First-principles data

HSE06 gives rhombohedral Co4 P4 S1 Se3 (space group R3) a cell volume per atom of 14.0 Å^3/atom. rev-vdW-DF2 gives orthorhombic C3 Ge2 Hf1 Si4 (space group Imm2) a cell volume per atom of 14.7 Å^3/atom. r2SCAN predicts that tetragonal Cl2 I2 K2 Mg1 (space group I4/mmm) (at p = 0.5 GPa) has a cell volume per atom of 31.2 Å^3/atom. PBEsol predicts that tetragonal As2 Ca2 Cl2 O1 Ti2 (space group I4/mmm) has a cell volume per atom of 18.6 Å^3/atom.